Calculated properties

When alpha-PtTi is calculated with r2SCAN+SOC, the mean density of states in a window of roughly ±0.4 eV centred on EF is 0.869 states/eV per atom.